r²SCAN predicts that a neutral Co interstitial in Ti5Co2 in C2/c (28-atom cell) has a displacement d_max of the most displaced host atom of 0.713 Å. r²SCAN gives a neutral interstitial O atom (Oᵢ) in Ga₆PAs₃Sb₂ in C222, no. 21 (24 atoms/cell) a displacement d_max of the most displaced host atom of 0.559 Å. r²SCAN gives a neutral In interstitial (Inᵢ) in Au₇AgIn₆Sn₂ in Pmm2, no. 25 (32 atoms/cell) a displacement d_max of the most displaced host atom of 0.801 Å. r²SCAN predicts that a neutral Sn interstitial (Snᵢ) in SnSi₃ in C2/m, no. 12 (32 atoms/cell) has a displacement d_max of the most displaced host atom of 1.479 Å. r²SCAN predicts that a neutral P interstitial (Pᵢ) in La₅PSe₄ in I4/mmm, no. 139 (30 atoms/cell) has a displacement d_max of the most displaced host atom of 0.293 Å. r²SCAN predicts that a neutral interstitial Cu atom (Cuᵢ) in RbAuC₂ in P4/mmm, no. 123 (32 atoms/cell) has a displacement d_max of the most displaced host atom of 0.982 Å. r²SCAN predicts that a neutral Bi interstitial in Zr8Bi in I4/mmm (27-atom cell) has a displacement d_max of the most displaced host atom of 1.303 Å.